First-principles data

CCo2Se (space group Pmn2_1), (100) face, 4.2 Å film by AM05 (remark: doubtful: it includes the strain energy of another functional's geometry) -> E_surf 1.46 J/m2
gallium indium oxide (GaInO3) (space group R-3), (0001) face, 18.8 Å film by PBEsol -> E_surf 1.18 J/m2
dhcp Al, (0001) face, 11.8 Å film by EAM (force field) -> E_surf 0.86 J/m2; vs experiment: Al (Fm-3m): mean surface energy = 1.14 J/m² (at 23-32% of melting temperature, possibly oxidized surface, void annealing)
zirconium titanium nitride (ZrTi2N3) (space group Immm), (010) face, 4.4 Å film by PET-OMat-S (machine-learned potential) -> E_surf 1.16 J/m2
Ti (space group P6/mmm), (10-10) surface, 5.1 Å film by LDA -> E_surf 2.45 J/m2; vs experiment: Ti (phase not stated): mean surface energy = 1.69 J/m² (at melting point)
CaMnZn2 intermetallic (space group P4/nmm), (100) face, 6.1 Å film by MACE-MPA-0 (machine-learned potential) -> E_surf 0.59 J/m2
lanthanum yttrium oxide (LaYO3) (space group P3m1), (11-20) face, 5.7 Å film by MACE-MPA-0 (machine-learned potential) -> E_surf 1.18 J/m2
cubic ClCsO4, (001) face, 8.1 Å film by PBEsol -> E_surf 0.09 J/m2
half-Heusler AuScSn (space group F-43m), (110) face, 6.8 Å film by PBE (remark: doubtful: it includes the strain energy of another functional's geometry) -> E_surf 1.23 J/m2
CCrMoN (space group P3m1), (11-20) face, 5.6 Å film by PBE (remark: doubtful) -> E_surf 2.27 J/m2
RuCoAl2 intermetallic (space group P4/mmm), (110) face, 10.3 Å film by PBE (remark: doubtful: it includes the strain energy of another functional's geometry) -> E_surf 2.17 J/m2
lanthanum yttrium antimonide (LaYSb2) (space group R-3m), (11-20) face, 9.0 Å film by PBE -> E_surf 0.94 J/m2
α-Ga2O3 (space group R-3c), (0001) face, 6.7 Å film by rev-vdW-DF2 (remark: doubtful: it includes the strain energy of another functional's geometry) -> E_surf 1.23 J/m2
In2Al2PAs3 (space group Cm), (010) surface, 4.1 Å film by PET-MAD-S 1.6 (machine-learned potential) -> E_surf 0.56 J/m2
MnCoAl2 intermetallic (space group P4/mmm), (110) face, 7.9 Å film by PBEsol -> E_surf 2.33 J/m2
strontium chromium nitride (Sr3CrN3) (space group P6_3/m), (0001) face, 7.9 Å film by PBE (remark: doubtful) -> E_surf 0.64 J/m2
niobium tungsten silicide (NbWSi4) (space group P2_1/m), (010) face, 9.1 Å film by PBE (remark: doubtful: it includes the strain energy of another functional's geometry) -> E_surf 2.10 J/m2
CGeSi6 (space group Cm), (010) face, 9.3 Å film by PBE -> E_surf 1.24 J/m2
L12-ordered Fe3Pt, (111) face, 8.6 Å film by LDA (VWN) (remark: doubtful: it includes the strain energy of another functional's geometry) -> E_surf 2.46 J/m2
rutile O2Sn (space group P4_2/mnm), (001) face, 9.7 Å film by PBE+D3(BJ) (remark: doubtful: it includes the strain energy of another functional's geometry) -> E_surf 2.13 J/m2
hcp Pb (space group P6_3/mmc), (0001) face, 11.7 Å film by PW91 (remark: doubtful: it includes the strain energy of another functional's geometry) -> E_surf 0.22 J/m2; vs experiment: Pb (Fm-3m): mean surface energy = 0.62 J/m² (high temperature, near melting point)
GeO4V (space group Cmmm), (010) face, 6.4 Å film by PBEsol -> E_surf 0.53 J/m2
ordered CrAs0.5Sb0.5 (space group Pmn2_1), (100) face, 7.3 Å film by PET-OMat-S (machine-learned potential) -> E_surf 0.98 J/m2
GaAlP2 (space group P-4m2), (100) surface, 13.6 Å film by PBE -> E_surf 0.82 J/m2